We ran B3LYP-D4/C-PCM with no outer waters on the triply charged cation [RuF(H2O)5]³⁺ in water (octahedral triplet, two unpaired electrons) and found that its bond length from Ru to F is 1.833 Å, its shortest bond length from Ru to water is 2.000 Å and its longest bond length from Ru to water is 2.027 Å.